Calculated properties

## triclinic AlZn2SbSO5 (P1)
LDA results
hole mass (harmonic mean over directions): 0.929 m_e

## hexagonal SrPt3Ga2 (P6/mmm)
LDA results
formation energy: -0.88 eV per atom

## monoclinic BiAsTe2S (P2/m), in the unit cell of BiSbTe2S
HSE03 results
calculated band gap: 0.56 eV

## rhombohedral Y2Sc2AlN5 (R3m), -1% strain applied along the [1-100] axis
HSE06 results
calculated band gap: 1.08 eV

## orthorhombic SrCuH3 (Cmc2_1), at 10 GPa
r2SCAN results
remark: without LO-TO splitting
highest zone-center phonon frequency: 1687 cm⁻¹

## hexagonal Ge3C (P-6m2)
PBEsol results
remark: without LO-TO splitting
highest zone-center phonon frequency: 796 cm⁻¹

## monoclinic Bi4O2S2TeSe (Cm)
r²SCAN+D3(BJ) results
hole mass (harmonic mean over directions): 0.599 m_e

## hexagonal BaNiO3 (P6_3mc), +0.8% strain applied along the [1-100] axis
r2SCAN results
lowest optical phonon at the zone centre (negative if imaginary): 30.80 cm⁻¹
mean electronic relative permittivity: 5.538
long-wavelength refractive index (mean over directions): 2.353